Within PBEsol+D3(BJ), Ca<sub>3</sub>PSb (Pmmn, no. 59) is found to have an electron effective mass of 0.42 m₀.